crystal, case, method, in-plane ⟨Y2D⟩ [N/m]
GaSe, sheet, DFT-PBE, 65.93
Hf1 S1 Se1, atomically thin sheet, PET-MAD-S 1.6 (machine-learned potential), 68.67